DFT results

Compound; Symmetry; Case; Theory; ΔE vs. the undeformed cell [meV per atom]; Shear stress τ [GPa]
rock-salt PbSe; Fm-3m; +1.8% shear strain between [001] and [110]; SCAN; 0.530; 0.327